Calculated properties

Ba4SiF4 (C2/m) was studied in PET-MAD-S 1.6 (machine-learned potential), where its Hill shear modulus equals 9.02 GPa, its VRH Young's modulus equals 24.67 GPa, its Poisson's ratio ν_H in the Hill approximation equals 0.368, its longitudinal wave speed c_L in a polycrystal equals 3.241 km/s, its speed of sound (shear waves, polycrystal) equals 1.483 km/s and its elastic-constant Debye temperature T_D equals 161.2 K. Within EAM (force field), Pt3Fe2Mo (P4/mmm) is found to have a Hill shear modulus of 49.63 GPa, a VRH Young's modulus of 137.6 GPa, a C11 of 322.7 GPa, a C12 of 131.6 GPa, a C13 of 185.1 GPa and a C33 of 204.2 GPa. Zr3HfP4 (P-3m1) (P-3m1 configuration, 20% heteroatomic pairs) was studied in PET-OMAD-S (machine-learned potential), where its Hill shear modulus equals 73.50 GPa, its VRH Young's modulus equals 187.4 GPa, its largest normal-mode wavenumber at the simulation cell's Brillouin-zone center equals 388.1 cm⁻¹, its energy difference ΔE with respect to the P3m1 ordered configuration equals -0.136 meV/atom, its Poisson's ratio ν_H in the Hill approximation equals 0.275 and its longitudinal wave speed c_L in a polycrystal equals 5.966 km/s. Within PET-OMat-S (machine-learned potential), Pt4TaMg2Si3 (P-4m2) is found to have a Hill shear modulus of 19.55 GPa, a VRH Young's modulus of 56.12 GPa, a C11 of 155.9 GPa, a C12 of 122.9 GPa, a C13 of 141.5 GPa and a C33 of 229.6 GPa. TiHfS4 (I-4) was studied in PET-MAD-S 1.6+D3(BJ) (machine-learned potential), where its Hill shear modulus equals 8.32 GPa, its VRH Young's modulus equals 21.23 GPa, its C11 equals 24.85 GPa, its C12 equals 4.97 GPa, its C13 equals 15.82 GPa and its C33 equals 28.10 GPa. Zn3IrZr4 (Pmmm) was studied in PET-MAD-S 1.6 (machine-learned potential) (remark: doubtful: it relaxed to a cell whose proportions differ from the given one's by over 8%), where its Hill shear modulus equals 19.80 GPa, its VRH Young's modulus equals 56.28 GPa, its Poisson's ratio ν_H in the Hill approximation equals 0.421, its longitudinal wave speed c_L in a polycrystal equals 4.107 km/s, its speed of sound (shear waves, polycrystal) equals 1.515 km/s and its elastic-constant Debye temperature T_D equals 194.9 K. TlHg2LiSe4 (I-42m) was studied in DFT-PBEsol, where its Hill shear modulus equals 11.93 GPa, its VRH Young's modulus equals 32.42 GPa, its C11 equals 45.60 GPa, its C12 equals 34.03 GPa, its C13 equals 33.96 GPa and its C33 equals 49.73 GPa. Ga2AgCuMn4 (Pm) was studied in PET-OMat-S (machine-learned potential), where its Hill shear modulus equals 61.14 GPa, its VRH Young's modulus equals 160.0 GPa, its Poisson's ratio ν_H in the Hill approximation equals 0.308, its longitudinal wave speed c_L in a polycrystal equals 5.102 km/s, its speed of sound (shear waves, polycrystal) equals 2.686 km/s and its elastic-constant Debye temperature T_D equals 380.3 K.